compound	system	method	average bond length lav of F [Å]
tetragonal (P42/nmc) Hf0.5Zr0.5O2 with Ga on 3.12% of the cation sites and F on 1.56% of the anion sites	stress-free, one quasi-random Zr16Hf15GaO63F cell	r²SCAN+rVV10	2.230